Computed values

Crystal  Case  Functional  Remark  Infrared intensity (per cell, field normal to the surface) [km/mol]
α-cristobalite SiO2(101) with 4.9 single silanols per nm²  band of the O-H stretch of OH bonded to Hf (the highest in wavenumber of 3 such; one mode per cell) at the reacting site before the step Hf-O-H* + GaMe3 → Hf-O-GaMe2* + CH4 (earlier: HfCl4 binds at O-H and loses Cl as HCl, then H2O replaces the grafted group's Cl with OH, releasing HCl (three times)), 1.6 nm² cell  DFT (PBEsol)  not checked against measurements  110